Calculated properties

TiN (100), bare, reaction Ru(EtCp)2 → C14H17Ru* + H* (by C-H scission, on the surface's metal atoms; Ru(EtCp)2 = bis(ethylcyclopentadienyl)ruthenium) at a full inhibitor layer of octylphosphonic acid (bound by OctPO3H2 → PC8H18O3* + ½ H2; 5.0 per nm²), surface cell area 1.78 nm²
functional: r2SCAN+rVV10
remark: not checked against measurements; from a constrained structure, not a true saddle
transition-state energy relative to the separated reactants: 2.77 eV
ΔETS, inhibited minus uninhibited surface, each at its best site: 2.45 eV

clean Ru(0001) surface, reaction [C8H17S]* + HfCp(NMe2)3 → NMe2* + [C8H17S]Hf(C5H5)(NMe2)2 (HfCp(NMe2)3 = (cyclopentadienyl)tris(dimethylamido)hafnium) at a full inhibitor layer of 1-octanethiol (bound by OctSH → C8H17S* + ½ H2; 5.7 per nm²), less one molecule per cell,, surface cell area 1.57 nm²
functional: r2SCAN+rVV10
remark: not checked against measurements; from a constrained structure, not a true saddle; the reference layer relaxed to a lower form
transition-state energy relative to the separated reactants: 4.99 eV
reaction barrier from the adsorbed state: 5.59 eV

a-HfO2 (6.7 OH/nm²), reaction O-H* + Y(MeCp)3 → O-Y(MeCp)2* + MeCpH (Y(MeCp)3 = tris(methylcyclopentadienyl)yttrium) at a full inhibitor layer of aniline (bound by aniline + OH* → C6H6N* + H2O; 4.2 per nm²), surface cell area 1.19 nm²
functional: HSE06-D3(BJ)//r2SCAN+rVV10
remark: not checked against measurements; a surface atom is drawn up, over an unknown barrier; from a constrained structure, not a true saddle; one patch of a glass that a learned potential made
transition-state energy relative to the separated reactants: 2.77 eV
reaction barrier from the adsorbed state: 3.69 eV
ΔETS, inhibited minus uninhibited surface, each at its best site: 3.82 eV

Mo(110) with a (2×1) overlayer of 0.5 ML O in threefold hollow sites, reaction [C4H9S]* + Ru(EtCp)2 → EtCp* + [C4H9S]Ru(EtCp) (Ru(EtCp)2 = bis(ethylcyclopentadienyl)ruthenium) at a full inhibitor layer of butanethiol (bound by BuSH → C4H9S* + ½ H2; 5.0 per nm²), less one molecule per cell,, surface cell area 1.82 nm²
functional: rev-vdW-DF2//r2SCAN+rVV10
remark: not checked against measurements; a higher saddle may lie on the way; from a constrained structure, not a true saddle; the reference layer relaxed to a lower form
transition-state energy relative to the separated reactants: 3.08 eV
reaction barrier from the adsorbed state: 3.65 eV